With LDA, we obtain for YFeGe2 (R-3m) (remark: not the ground state) a density of states within about 0.2 eV of the Fermi level of 0.808 states/eV per atom, a mean Fermi velocity of 3.102 10⁵ m/s and a largest spin moment on one atom of 0.000 μB.
Calculations on rock-salt indium monoselenide (Fm-3m, No. 225) with PBEsol yield a density of states within about 0.4 eV of the Fermi level of 0.436 states/eV per atom.
With MACE-MPA-0 (machine-learned potential), we obtain for Sr2PdAu5Ga2 (P4mm) a formation energy of -0.58 eV per atom.
Calculations on Ru<sub>Ni</sub><sup>0</sup> in Ba1 Ge2 Ni1 Ru1 (I-4m2, No. 119) (25-atom simulation cell) with optPBE-vdW yield a density of states within about 0.4 eV of the Fermi level of 0.427 states/eV per atom.